crystal  symmetry  theory  result
Ni<sub>4</sub>CaP<sub>3</sub>  #123  r2SCAN  imaginary part of the interband dielectric function at 0.5 eV 43; imaginary part of the interband dielectric function at 0.75 eV 34; imaginary part of the interband dielectric function at 1 eV 21; imaginary part of the interband dielectric function at 1.25 eV 16; imaginary part of the interband dielectric function at 1.5 eV 14; imaginary part of the interband dielectric function at 2 eV 9.3
ZrHf<sub>2</sub>Sb  #63  r2SCAN  imaginary part of the interband dielectric function at 3 eV 13; imaginary part of the interband dielectric function at 5 eV 11
Au<sub>3</sub>PdLa<sub>4</sub>  #25  r2SCAN  imaginary part of the interband dielectric function at 3 eV 7.5; imaginary part of the interband dielectric function at 5 eV 5.9
PaOBr2  R3m  r²SCAN+rVV10  imaginary part of the interband dielectric function at 0.5 eV 7.8; imaginary part of the interband dielectric function at 0.75 eV 17; imaginary part of the interband dielectric function at 1 eV 6.4; imaginary part of the interband dielectric function at 1.25 eV 0.79; imaginary part of the interband dielectric function at 1.5 eV 0.31; imaginary part of the interband dielectric function at 2 eV 0.02
Pd<sub>2</sub>RhZr  #123  r2SCAN  imaginary part of the interband dielectric function at 0.5 eV 17; imaginary part of the interband dielectric function at 0.75 eV 20; imaginary part of the interband dielectric function at 1 eV 17; imaginary part of the interband dielectric function at 1.25 eV 12; imaginary part of the interband dielectric function at 1.5 eV 14; imaginary part of the interband dielectric function at 2 eV 33
In<sub>2</sub>Ni<sub>2</sub>Sc  #129  r2SCAN  imaginary part of the interband dielectric function at 3 eV 13; imaginary part of the interband dielectric function at 5 eV 6.9
InPt<sub>5</sub>Pd<sub>6</sub>  #65  r2SCAN  imaginary part of the interband dielectric function at 0.5 eV 133; imaginary part of the interband dielectric function at 0.75 eV 77; imaginary part of the interband dielectric function at 1 eV 54; imaginary part of the interband dielectric function at 1.25 eV 39; imaginary part of the interband dielectric function at 1.5 eV 30; imaginary part of the interband dielectric function at 2 eV 18
AuPd<sub>2</sub>Ca<sub>5</sub>  #140  r2SCAN  imaginary part of the interband dielectric function at 0.5 eV 75; imaginary part of the interband dielectric function at 0.75 eV 41; imaginary part of the interband dielectric function at 1 eV 29; imaginary part of the interband dielectric function at 1.25 eV 22; imaginary part of the interband dielectric function at 1.5 eV 18; imaginary part of the interband dielectric function at 2 eV 11
PdIrSc<sub>2</sub>  #123  r2SCAN  imaginary part of the interband dielectric function at 0.5 eV 47; imaginary part of the interband dielectric function at 0.75 eV 28; imaginary part of the interband dielectric function at 1 eV 25; imaginary part of the interband dielectric function at 1.25 eV 20; imaginary part of the interband dielectric function at 1.5 eV 13; imaginary part of the interband dielectric function at 2 eV 10
Al<sub>6</sub>NiGe<sub>2</sub>  #189  r2SCAN  imaginary part of the interband dielectric function at 3 eV 29; imaginary part of the interband dielectric function at 5 eV 5.7
Ta2RhPd  I4/mmm  r2SCAN  imaginary part of the interband dielectric function at 0.5 eV 31; imaginary part of the interband dielectric function at 0.75 eV 25; imaginary part of the interband dielectric function at 1 eV 26; imaginary part of the interband dielectric function at 1.25 eV 30; imaginary part of the interband dielectric function at 1.5 eV 34; imaginary part of the interband dielectric function at 2 eV 28
Sn<sub>5</sub>Tl<sub>4</sub>Sb<sub>8</sub>Se<sub>24</sub>  #12  r²SCAN+rVV10  imaginary part of the interband dielectric function at 0.5 eV 4.0; imaginary part of the interband dielectric function at 0.75 eV 4.6; imaginary part of the interband dielectric function at 1 eV 4.9; imaginary part of the interband dielectric function at 1.25 eV 3.6; imaginary part of the interband dielectric function at 1.5 eV 3.6; imaginary part of the interband dielectric function at 2 eV 8.4
Ga<sub>4</sub>PdSr  #63  r2SCAN  imaginary part of the interband dielectric function at 3 eV 9.5; imaginary part of the interband dielectric function at 5 eV 5.0
Sr5LaIn6  Cmmm  r2SCAN  imaginary part of the interband dielectric function at 0.5 eV 53; imaginary part of the interband dielectric function at 0.75 eV 25; imaginary part of the interband dielectric function at 1 eV 18; imaginary part of the interband dielectric function at 1.25 eV 18; imaginary part of the interband dielectric function at 1.5 eV 21; imaginary part of the interband dielectric function at 2 eV 17
Cu2Ag5  I4/mmm  r2SCAN  imaginary part of the interband dielectric function at 3 eV 3.0; imaginary part of the interband dielectric function at 5 eV 4.0
VRu2Pd  P4/mmm  r2SCAN  imaginary part of the interband dielectric function at 3 eV 24; imaginary part of the interband dielectric function at 5 eV 6.5
Bi<sub>12</sub>Ni<sub>4</sub>Ca  #204  r²SCAN+rVV10  imaginary part of the interband dielectric function at 0.5 eV 105; imaginary part of the interband dielectric function at 0.75 eV 61; imaginary part of the interband dielectric function at 1 eV 54; imaginary part of the interband dielectric function at 1.25 eV 47; imaginary part of the interband dielectric function at 1.5 eV 35; imaginary part of the interband dielectric function at 2 eV 25
RuLaSiN  #129  r2SCAN  imaginary part of the interband dielectric function at 3 eV 9.0; imaginary part of the interband dielectric function at 5 eV 7.4
RhCrHf<sub>2</sub>  #123  r2SCAN  imaginary part of the interband dielectric function at 3 eV 16; imaginary part of the interband dielectric function at 5 eV 11
Ti2Pd8Sb  C2/m  r2SCAN  imaginary part of the interband dielectric function at 0.5 eV 93; imaginary part of the interband dielectric function at 0.75 eV 64; imaginary part of the interband dielectric function at 1 eV 42; imaginary part of the interband dielectric function at 1.25 eV 33; imaginary part of the interband dielectric function at 1.5 eV 27; imaginary part of the interband dielectric function at 2 eV 25
AgIrCa<sub>3</sub>  #69  r2SCAN  imaginary part of the interband dielectric function at 0.5 eV 50; imaginary part of the interband dielectric function at 0.75 eV 34; imaginary part of the interband dielectric function at 1 eV 28; imaginary part of the interband dielectric function at 1.25 eV 28; imaginary part of the interband dielectric function at 1.5 eV 19; imaginary part of the interband dielectric function at 2 eV 11
Sc<sub>2</sub>Ge<sub>5</sub>  #59  r2SCAN  imaginary part of the interband dielectric function at 3 eV 17; imaginary part of the interband dielectric function at 5 eV 9.3
Ta6Mo  C2/m  r2SCAN  imaginary part of the interband dielectric function at 0.5 eV 95; imaginary part of the interband dielectric function at 0.75 eV 47; imaginary part of the interband dielectric function at 1 eV 24; imaginary part of the interband dielectric function at 1.25 eV 16; imaginary part of the interband dielectric function at 1.5 eV 12; imaginary part of the interband dielectric function at 2 eV 14
AlAuAg<sub>2</sub>Y<sub>4</sub>  #166  r2SCAN  imaginary part of the interband dielectric function at 3 eV 9.6; imaginary part of the interband dielectric function at 5 eV 5.0
Mg<sub>7</sub>Sr<sub>6</sub>  #166  r2SCAN  imaginary part of the interband dielectric function at 3 eV 3.6; imaginary part of the interband dielectric function at 5 eV 2.0
Hg<sub>2</sub>Ca  #191  r2SCAN  imaginary part of the interband dielectric function at 0.5 eV 33; imaginary part of the interband dielectric function at 0.75 eV 22; imaginary part of the interband dielectric function at 1 eV 10; imaginary part of the interband dielectric function at 1.25 eV 20; imaginary part of the interband dielectric function at 1.5 eV 36; imaginary part of the interband dielectric function at 2 eV 16
TiHf<sub>2</sub>Ca<sub>3</sub>As<sub>6</sub>  #12  r2SCAN  imaginary part of the interband dielectric function at 3 eV 10; imaginary part of the interband dielectric function at 5 eV 11
Sn<sub>4</sub>PdRh<sub>3</sub>Ba<sub>2</sub>  #115  r2SCAN  imaginary part of the interband dielectric function at 3 eV 6.9; imaginary part of the interband dielectric function at 5 eV 6.3
Ga<sub>4</sub>PtRh<sub>2</sub>Ru  #166  r2SCAN  imaginary part of the interband dielectric function at 3 eV 12; imaginary part of the interband dielectric function at 5 eV 6.3
MgCu<sub>2</sub>SbS<sub>4</sub>  #121  r2SCAN  imaginary part of the interband dielectric function at 3 eV 6.8; imaginary part of the interband dielectric function at 5 eV 5.1
MgYCa<sub>2</sub>O  #123  r2SCAN  imaginary part of the interband dielectric function at 3 eV 6.2; imaginary part of the interband dielectric function at 5 eV 2.5
ScYCTe  #186  r2SCAN  imaginary part of the interband dielectric function at 0.5 eV 3.9; imaginary part of the interband dielectric function at 0.75 eV 0.56; imaginary part of the interband dielectric function at 1 eV 4.5; imaginary part of the interband dielectric function at 1.25 eV 8.5; imaginary part of the interband dielectric function at 1.5 eV 11; imaginary part of the interband dielectric function at 2 eV 11